Simulation summary

crystal  space group  functional  remark  result  observed
SiAs4Se8  F-43m  hybrid DFT (HSE06)  -  calculated minimum direct band gap 1.75 eV  -
Sc11Nb3O24  P1  hybrid DFT (HSE06)  -  calculated minimum direct band gap 4.84 eV; calculated band gap in the presence of spin-orbit coupling 4.79 eV  -
ordered SnSe₀.₅S₀.₅  P2₁/c, monoclinic  hybrid DFT (HSE06)  -  calculated minimum direct band gap 1.39 eV  -
double perovskite Sr₂LaBiO₆  -  hybrid DFT (HSE06)  -  calculated minimum direct band gap 3.87 eV; calculated band gap in the presence of spin-orbit coupling 3.49 eV  -
LuBiTe₃  R3m, rhombohedral  HSE06+D3  -  calculated minimum direct band gap 1.23 eV; density 8.11 g/cm3; energy relative to competing phases 20 meV per atom  -
Sr₃SiO₅  P6₃mc, hexagonal  hybrid DFT (HSE06)  -  calculated minimum direct band gap 4.21 eV  -
InAlO3  Pnma  hybrid DFT (HSE06)  -  calculated minimum direct band gap 4.13 eV; calculated band gap in the presence of spin-orbit coupling 4.13 eV  -
sulvanite Cu₃NbS₄  -  hybrid DFT (HSE06)  -  calculated minimum direct band gap 3.11 eV  -
ordered Mg₀.₅Zn₀.₅TiO₃  R3, rhombohedral  r2SCANh  -  calculated minimum direct band gap 4.72 eV; density 4.59 g/cm3; energy relative to competing phases 5 meV per atom  -
BaAl₄O₇  C2/c, monoclinic  hybrid DFT (HSE06)  -  calculated minimum direct band gap 5.41 eV; calculated band gap in the presence of spin-orbit coupling 5.41 eV  -
Y₄Al₄O₁₁  P1, triclinic  hybrid DFT (HSE06)  -  calculated minimum direct band gap 3.01 eV; calculated band gap in the presence of spin-orbit coupling 2.77 eV  -
CuFeO₃  R-3, rhombohedral  PBE0  -  calculated minimum direct band gap 2.64 eV; density 5.75 g/cm3; energy relative to competing phases 157 meV per atom  -
Dy2YTaO7  Cmcm  hybrid DFT (HSE06)  4f levels left out  calculated minimum direct band gap 5.22 eV  -
CuHg₂AlTe₄  Pmn2₁, orthorhombic  hybrid DFT (HSE06)  -  calculated minimum direct band gap 0.95 eV; calculated band gap in the presence of spin-orbit coupling 0.71 eV  -
LuCd₄O(BO₃)₃  Cm, monoclinic  hybrid DFT (HSE06)  -  calculated minimum direct band gap 3.86 eV  -
ErBiTe₃  R3m, rhombohedral  r2SCANh  4f levels left out  calculated minimum direct band gap 1.71 eV  -
CuGaSiSe4  I-4  hybrid DFT (HSE06)  -  calculated minimum direct band gap 2.60 eV; calculated band gap in the presence of spin-orbit coupling 2.52 eV; density 4.92 g/cm3; energy relative to competing phases 23 meV per atom  CuGaSiSe4 (tetragonal): density = 4.71 g/cm³ (calculated from X-ray cell)
CaTe  F-43m, cubic  hybrid DFT (HSE06)  -  calculated minimum direct band gap 3.91 eV  -
BeP₂  C2/c, monoclinic  hybrid DFT (HSE06)  -  calculated minimum direct band gap 1.65 eV  -
PmCuOSe  P4/nmm, tetragonal  hybrid DFT (HSE06)  4f levels left out  calculated minimum direct band gap 2.52 eV; calculated band gap in the presence of spin-orbit coupling 2.45 eV  -
calcium ferrite-type CaAl2O4  Pnma  hybrid DFT (HSE06)  -  calculated minimum direct band gap 6.75 eV  -
Bi₄In₂Se₉  P-3c1, trigonal  HSE06+D3  -  calculated minimum direct band gap 0.72 eV; density 7.04 g/cm3; energy relative to competing phases 87 meV per atom  -
Rb₂SbF₅  Cmcm, orthorhombic  hybrid DFT (HSE06)  -  calculated minimum direct band gap 6.07 eV; calculated band gap in the presence of spin-orbit coupling 6.02 eV; density 4.00 g/cm3; energy relative to competing phases -47 meV per atom  -
KAg₂NbSe₄  Ama2, orthorhombic  hybrid DFT (HSE06)  -  calculated minimum direct band gap 2.16 eV  -